Computed values

- Hf2TiCN2 [I4/mmm]: PET-OMAD-S (machine-learned potential) energy of formation -1.7 eV/atom
- HfTi2Zn3 [P-3m1]: r2SCAN+D3(BJ) energy of formation -0.2 eV/atom
- rubidium hafnium chloride [P-3m1]: r2SCAN energy of formation -2.3 eV/atom
- Cd3In2GaSb3S3 [Cm]: PBEsol energy of formation -0.3 eV/atom
- Ga2SeS2 [Cm]: HSE06 energy of formation -0.8 eV/atom
- PtAgCu6 [P4/mmm]: HSE06 energy of formation -0.1 eV/atom
- Sb4O2S2TeSe [Cm]: r2SCAN+D3(BJ)-ATM energy of formation -0.7 eV/atom
- Mg5S4Se [R3m]: r2SCAN energy of formation -1.6 eV/atom
- K2Li2SeTe [P4mm]: HSE06 energy of formation -1.3 eV/atom
- In2Ge2ScGaS6 [C2]: PBEsol energy of formation -0.7 eV/atom
- ZrPt2Ga [P63/mmc]: PET-MAD-S 1.6 (machine-learned potential) energy of formation -1.1 eV/atom
- HfTaSnSe6 [P3m1]: r2SCAN (remark: doubtful: it includes the strain energy of another functional's geometry) energy of formation -0.9 eV/atom
- Sc3TiZn4 [P4/mmm]: HSE06 (remark: doubtful: it includes the strain energy of another functional's geometry) energy of formation -0.3 eV/atom
- Ti4AlC2S [P-6m2]: r2SCAN-L energy of formation -1.1 eV/atom
- Ga2InAsS3 [Cm]: SevenNet-0 (machine-learned potential) energy of formation -0.5 eV/atom
- AgAuI2 [C2/m]: PBEsol energy of formation -0.2 eV/atom
- Cu2ZnSnSeTe3 [Cm]: MACE-MPA-0 (machine-learned potential) energy of formation -0.3 eV/atom
- NaAsS2 [C2/c]: LDA energy of formation -0.7 eV/atom
- MoAu2 [Fd-3m]: MS2 energy of formation 0.7 eV/atom
- In3Al2SbSe6 [C2/m]: PBEsol energy of formation -0.5 eV/atom
- TaMoW2 [P2/m]: WC (remark: doubtful: it includes the strain energy of another functional's geometry) energy of formation -0.1 eV/atom
- Y2PtZn [P4/mmm]: HSE06 energy of formation -0.9 eV/atom
- In3Ga3As2P4 [Pmm2]: HSE06 (remark: doubtful: it includes the strain energy of another functional's geometry) energy of formation -0.4 eV/atom
- TiNbRu3Ga [Amm2]: HSE06 energy of formation -0.8 eV/atom
- Sc2InGaS6 [Pm]: optB88-vdW energy of formation -1.5 eV/atom
- PtPdAg4 [Pmmm]: RPA@r2SCAN energy of formation 0.0 eV/atom
- LaAu3Cu2 [P6/mmm]: PBEsol energy of formation -0.4 eV/atom
- Na2ThP2 [P-3m1]: PBEsol+D4+SOC energy of formation -0.8 eV/atom
- Zr2Cd [I4/mmm]: PBEsol energy of formation -0.1 eV/atom
- Ta3W6NbCo2 [Immm]: r2SCAN energy of formation 0.0 eV/atom
- Ba2Li3Ge [R-3m]: r2SCAN (remark: doubtful: it relaxed to a cell whose proportions differ from the given one's by over 8%) energy of formation -0.1 eV/atom
- KRbTiF4Cl2 [Cm]: r2SCAN+D3(BJ)-ATM energy of formation -3.1 eV/atom